Simulation summary

ordered Hg0.5Zn0.5Se0.5Te0.25S0.25(11-20) in R3m, #160, 10.7-Å-thick slab
functional: DFT (PBE)
E_vac − E_VBM: 5.41 eV

BiSbTe3 in R3m, #160, free-standing 2D crystal, number of layers: 3
functional: PBEsol+D3(BJ)
remark: doubtful
E_vac − E_VBM: 4.87 eV

tellurium-I(0001), 11.9-Å-thick slab
functional: DFT (PBE)
E_vac − E_VBM: 5.19 eV
measured: Te (P3121): ionisation energy = 4.9 eV (photoemission threshold)

ordered In0.5Ga0.5N(010) in Pmc2_1, #26, 17.7-Å-thick slab
functional: DFT (PBEsol)
E_vac − E_VBM: 5.19 eV

VTiO4(100) in Pmn2_1, #31, 4.4-Å-thick slab
functional: DFT (PBE)
E_vac − E_VBM: 5.42 eV

B1 lead sulfide(001), 11.8-Å-thick slab
functional: WC
E_vac − E_VBM: 4.39 eV
measured: PbS (Fm-3m): ionisation energy = 5 eV (photoemission threshold)

Pt3SnS8 in P-3m1, #164, free-standing 2D crystal, number of layers: 2
functional: PBE+D3(BJ)
E_vac − E_VBM: 5.81 eV

CaBaS2 in R-3m, (11-20) surface, 6.3 Å film
functional: WC
E_vac − E_VBM: 3.67 eV

elpasolite dipotassium sodium hexafluoroaluminate(110), 11.5-Å-thick slab
functional: DFT (r2SCAN)
E_vac − E_VBM: 7.87 eV

ordered Sc0.5Ga0.5N(11-20) in P3m1, #156, 5.0-Å-thick slab
functional: DFT (PBEsol)
E_vac − E_VBM: 4.48 eV

barium carbonate(11-20) in R3m, #160, 5.4-Å-thick slab
functional: DFT (PBE)
E_vac − E_VBM: 5.25 eV

Pb3Se2Te in C2/c, (010) surface, 13.2 Å film
functional: AM05
E_vac − E_VBM: 4.64 eV

Mg3Zn3SSe5 in Cm, (010) surface, 18.5 Å film
functional: DFT (r2SCAN)
E_vac − E_VBM: 6.31 eV

ordered CdSe0.5Te0.5(11-20) in P3m1, #156, 9.1-Å-thick slab
functional: DFT (PBE)
E_vac − E_VBM: 5.59 eV

hexagonal Na3Sb in P63/mmc, (0001) surface, 19.1 Å film
functional: SCAN
E_vac − E_VBM: 2.87 eV
measured: Na3Sb (P63/mmc): ionisation energy = 3.1 eV (film, effective photoemission threshold of photocathode)

ordered WS0.5SeTe0.5 in Cm, #8, free-standing 2D crystal, number of layers: 2
functional: r²SCAN+D3(BJ)
remark: doubtful
E_vac − E_VBM: 4.18 eV

CdO in P42/mnm, (001) surface, 3.6 Å film
functional: PBEsol+D3
E_vac − E_VBM: 5.75 eV

ordered Cd0.5Hg0.5Se(11-20) in P3m1, #156, 8.8-Å-thick slab
functional: DFT (r2SCAN)
E_vac − E_VBM: 5.93 eV

wurtzite Si0.5Ge0.5(11-20), film thickness: 9.9 Å, termination: H
functional: PBE0@PBE
E_vac − E_VBM: 5.29 eV

ordered GaTe0.5Se0.5 in P3m1, #156, free-standing 2D crystal, number of layers: 1
functional: DFT (r2SCAN)
remark: doubtful
E_vac − E_VBM: 5.71 eV

PtMnSe3S, free-standing 2D crystal
functional: HSEsol
remark: doubtful
E_vac − E_VBM: 5.99 eV

ordered WSe0.25S1.75, free-standing 2D crystal
functional: HSE06@PBE
remark: doubtful
E_vac − E_VBM: 5.95 eV

2H-tungsten ditelluride, free-standing 2D crystal, number of layers: 1
functional: optB88-vdW
E_vac − E_VBM: 4.71 eV

β-silicon nitride(0001), 7.3-Å-thick slab
functional: hybrid DFT (HSE06)
E_vac − E_VBM: 6.62 eV

Zn2ScTe3H(11-20) in P-6m2, #187, 5.8-Å-thick slab
functional: AM05
E_vac − E_VBM: 5.03 eV

silica(100) in Pna2_1, #33, 10.3-Å-thick slab
functional: DFT (PBEsol)
E_vac − E_VBM: 7.00 eV
measured: SiO2 (amorphous): ionisation energy = 9.4 eV

GaSb, (110) film, about 11 Å thick, with Bi for the outermost Sb
functional: DFT (PBEsol)
E_vac − E_VBM: 4.18 eV

PdRb2C2(11-20) in P-3m1, #164, 10.7-Å-thick slab
functional: HSE06@PBE
E_vac − E_VBM: 3.19 eV

PbSnOF2 in Pmmn, (100) surface, 8.0 Å film
functional: DFT (PBEsol)
E_vac − E_VBM: 5.90 eV

2H-cadmium iodide in P-3m1, #164, free-standing 2D crystal, number of layers: 3
functional: PBE+D3(BJ)
E_vac − E_VBM: 6.24 eV

Ga2O3 in R-3, (11-20) surface, 5.1 Å film
functional: r²SCAN+D4
E_vac − E_VBM: 7.53 eV

wurtzite-derived zinc silicon nitride(010), 9.4-Å-thick slab
functional: DFT-LDA
E_vac − E_VBM: 6.26 eV